Al2Ni3ZnTi2 [P-4m2, #115] / WC / density of states within about 0.2 eV of the Fermi level 0.558 states/eV per atom